Calculations on K₃LiPd₂O₆ in C2/m (spin polarization neglected) with PBE yield a calculated E_gap of 1.26 eV. With HSE06, we obtain for B₉C₂N₉ in P3m1 a calculated E_gap of 5.21 eV. Calculations on RbCaZrF₇ in Cmcm with HSE06 yield a calculated E_gap of 8.45 eV. With HSE06, we obtain for SrBeNBr in Cmce a calculated E_gap of 3.15 eV.